DFT results

DFT (PBEsol) run on ZnAg5Sb2 (space group C2), well-separated dopants (remark: doubtful: the reference from which the result counts may be unsound) finished: defect–defect interaction energy (negative if attractive) = -0.027 eV
DFT (PBE) run on HfTaSi (space group Amm2), Y_Hf center (next to 6 Si and 4 Ta), with 12.5% yttrium (remark: doubtful: the average over energy may be far from the value at the Fermi level itself, and can even change the other way) finished: DOS within ~0.4 eV of EF = 0.682 states/eV per atom
PBE0@PBE run on Ga5P2As2Sb (space group Cm), (0 1 0) face, 8.0-Å-thick slab finished: computed smallest valence-to-conduction band gap at the same k-point = 2.538 eV
DFT (PBE) run on SnGeSi2O8 (space group P1) finished: mean separation ⟨d⟩ between tin and its 4 closest neighbors = 1.960 Å
MACE-MPA-0+D3(BJ) (machine-learned potential) run on ordered Hf0.5Zr0.5O2 (space group Pc), neutral V_O center (site 1 of 4), vs. pure elements, 24 atoms/cell finished: defect formation enthalpy ΔHf = 6.53 eV
DFT (r2SCAN) run on LuGa3 (space group Pm-3m), neutral Ga interstitial, 32-atom cell, Lu-rich (remark: doubtful) finished: defect formation enthalpy ΔHf = 1.68 eV
DFT (r2SCAN) run on In2Ga2As3Sb (space group R3m), Fe_Ga center (site 2 of 2), 1-in-8 replacement (remark: doubtful: the moment doesn't fit the electron count, so bands are partly filled on this k-mesh) finished: computed E_LUMO − E_HOMO = 0.000 eV
PET-MAD-S 1.6 (machine-learned potential) run on δ′-Ti2N (space group I41/amd), (001) surface, 6.6 Å film finished: surface formation energy = 2.11 J/m^2
rev-vdW-DF2 run on NbWS4 (space group Cm), nanosheet, 2 layers thick finished: cleaving energy = 0.43 J/m^2
MACE-MPA-0 (machine-learned potential) run on Mg6Te5Se (space group P31m) finished: cell volume per atom = 33.1 A^3/atom
DFT (PBE) run on MnCoB2 (space group Pmn21), (1 0 0) face, 4.5-Å-thick slab finished: net spin moment = 0.58 μB per atom
CHGNet 0.3.0 (machine-learned potential) run on PbGe (space group F-43m) finished: cell volume per atom = 34.1 A^3/atom
PBE+U run on BiCuSeO (space group P4/nmm), (100) surface, 5.9 Å film (remark: doubtful: it includes the strain energy of another functional's geometry) finished: surface formation energy = 0.53 J/m^2
DFT (PBEsol) run on SnGe2Si3N8 (space group Pm) finished: Hill shear modulus = 79.61 GPa, aggregate Young's modulus Y (VRH) = 204.2 GPa
rev-vdW-DF2 run on WSeS (space group C2/m), nanosheet, layer number N = 1 finished: cleaving energy = 0.38 J/m^2
DFT (PBEsol) run on Sn2Ge2S5Se3 (space group Cm) finished: theoretical density = 4.830 g cm⁻³, average distance from each atom to its closest neighbor = 2.485 Å, unit cell dimension a = 12.53 Å, b-axis lattice constant = 7.129 Å, cell length c = 7.347 Å, conventional unit cell angle β = 125.2 deg
DFT (PBE) run on CaNi2As2 (space group I4/mmm), (1 0 0) face, 4.1-Å-thick slab finished: work function = 4.71 eV
SevenNet-0 (machine-learned potential) run on Bi3SbSn4O14 (space group R-3m) finished: Hill shear modulus = 65.70 GPa, aggregate Young's modulus Y (VRH) = 172.6 GPa, highest Gamma-point phonon wavenumber of the calculated cell = 653.1 1/cm, νH = 0.313, longitudinal sound velocity vl (polycrystalline) = 5.551 km/s, polycrystalline transverse sound velocity = 2.895 km/s
DFT (PBE) run on ordered PtGe0.5Si0.5 (space group P21/m) (remark: without LO-TO splitting) finished: highest-frequency Γ mode without LO–TO splitting = 376 1/cm
DFT (PBEsol) run on Rb2O6IBr (space group R3m) finished: formation enthalpy = -0.90 eV per atom
hybrid DFT (HSE06) run on BiSbSe2Te (space group R3m), sheet, 1 layer (remark: doubtful) finished: conduction band minimum below the vacuum level = 4.55 eV
DFT (PBEsol) run on In3Al2AsSb4 (space group R3m), (11-20) surface, 8.9 Å film finished: surface formation energy = 0.44 J/m^2
DFT (PBE) run on SrPbHfTiO6 (space group Pmmm) finished: orientationally averaged effective hole mass (harmonic average) = 0.500 mₑ
WC run on h-TiAl2, (0 1 0) face, 12.1-Å-thick slab finished: DOS within ~0.2 eV of EF = 0.469 states/eV per atom